r2SCAN+U gives Fe3TcO6 [P1] a magnetization M of 0.30 Bohr magnetons per atom.
r2SCAN predicts that tetragonal perovskite potassium chromium trifluoride has a magnetization M of 0.00 Bohr magnetons per atom.
r2SCAN+rVV10 gives Ba4CdZnP4 [P21, No. 4] a magnetization M of 0.00 Bohr magnetons per atom.
r2SCAN predicts that BeMn3O4 [P-43m, No. 215] has a magnetization M of 0.00 Bohr magnetons per atom.
r2SCAN+rVV10 gives BaHgSe2 [Amm2] a magnetization M of 0.00 Bohr magnetons per atom.
r2SCAN+rVV10 predicts that alpha-sodium aluminate has a magnetization M of 0.00 Bohr magnetons per atom.
r2SCAN+D4 predicts that BiOSe [C2/m, No. 12] has a magnetization M of 0.00 Bohr magnetons per atom.
PBE predicts that Li2MnF4 [Fd-3m] has a magnetization M of 0.00 Bohr magnetons per atom.